{"compound": "polar orthorhombic HfO2", "space_group": "Pca21, #29", "system": "point defect F_O, 3-coordinate O site, mean O–Hf bond length 2.10 Å, spin-only moments 0 μB (charge +1) and 1 μB (charge 0)", "method": "r²SCAN", "remark": "one charge is never the lowest (negative U); the host itself traps this carrier about as well; this method missed its lab check", "ε(+/0) − Ev [eV]": 4.78, "donor ionization energy (+/0) [eV]": 0.16}
{"compound": "4H-SiC", "system": "point defect Cu_Si, ground-state structure at each charge state q", "method": "HSE", "remark": "not checked against measurements", "ε(-/2-) − Ev [eV]": 1.95, "pressure coefficient of the (-1/-2) transition level relative to the valence band maximum [meV/GPa]": 6, "pressure coefficient of the (-1/-2) transition level relative to the conduction band, as depth below the CBM [meV/GPa]": -4}